DFT results

compound & case & theory & remark & lower limit of log10 of the uptake-rate ratio Co(0001)/SiO2 at 150 °C & lower limit of log10 of the uptake-rate ratio Co(0001)/SiO2 at 250 °C & lower limit of log10 of the uptake-rate ratio Co(0001)/SiO2 at 350 °C & upper bound for the uptake rate on Co(0001) relative to that on SiO2, as log10, at 150 °C & upper bound for the uptake rate on Co(0001) relative to that on SiO2, as log10, at 250 °C & upper bound for the uptake rate on Co(0001) relative to that on SiO2, as log10, at 350 °C \\
\hline
bare Co(0001) versus amorphous SiO2 with 4.1 OH per nm² & initial uptake of HfCl4 after the inhibitor 3-hexyne (100 Pa; a layer with a one-molecule gap in each cell wherever it stays), precursor at 10 Pa & transition-state theory on optB88-vdW//r2SCAN+rVV10 (no better than guessing on published processes) & r2SCAN+rVV10 missed its lab check on sticking probabilities; first steps on ideal surfaces, not a film's selectivity; one patch of a glass that a learned potential made; the limits are for a further step that takes 1 s or no time; the slab has a lower form; this approach missed its lab check on selectivity; uptake on Co(0001) is rough & -9.1 & -10.5 & -11.4 & 0.0 & 0.0 & 0.0 \\